## Si(OH)<sub>3</sub>–AsH<sub>2</sub> molecule in water, before any attack on the bond shown by the dash
B3LYP-D4/C-PCM results
Si–As distance to the leaving group: 2.366 Å

## third transition state in the aqueous cleavage of the Si-As bond of Si(OH)3-AsH2 (a cluster model of arsenic-doped silicon) by HF, 3 further explicit waters, etchant at 1 mol/L, associative path; at this point: 2 H transfers
B3LYP-D4/C-PCM results
Si–As distance to the leaving group: 3.892 Å
modulus of the imaginary frequency ω<sub>i</sub>: 540 cm-1

## second transition state in the aqueous cleavage of the Si-As bond of SiH2(OH)-AsH2 (a cluster model of arsenic-doped silicon) by OH⁻, 3 further explicit waters, etchant at 1 mol/L, associative path; at this point: Si-As breaks
B3LYP-D4/C-PCM results
Si–As distance to the leaving group: 3.114 Å
modulus of the imaginary frequency ω<sub>i</sub>: 68 cm-1

## second intermediate in the aqueous cleavage of the Si-As bond of Si(OH)3-AsH2 (a cluster model of arsenic-doped silicon) by F⁻, 3 further explicit waters, etchant at 1 mol/L, associative path; at this point: with the bond broken and a new group on the center
B3LYP-D4/C-PCM results
Si–As distance to the leaving group: 4.354 Å
Si–F distance to the incoming group: 1.618 Å
angle between the newly formed bond and the leaving-group bond: 167 deg

## second intermediate in the aqueous cleavage of the Si-As bond of Si(OH)3-AsH2 (a cluster model of arsenic-doped silicon) by HF, 3 further explicit waters, etchant at 1 mol/L, associative path; at this point: with the bond broken and a new group on the center
B3LYP-D4/C-PCM results
Si–As distance to the leaving group: 3.899 Å
Si–F distance to the incoming group: 1.611 Å
angle between the newly formed bond and the leaving-group bond: 159 deg

## second intermediate in the aqueous cleavage of the Si-As bond of Si(OH)3-AsH2 (a cluster model of arsenic-doped silicon) by HF2⁻, 3 further explicit waters, etchant at 1 mol/L, associative path; at this point: with the bond broken and a new group on the center
B3LYP-D4/C-PCM results
Si–As distance to the leaving group: 3.983 Å
Si–F distance to the incoming group: 1.616 Å
angle between the newly formed bond and the leaving-group bond: 150 deg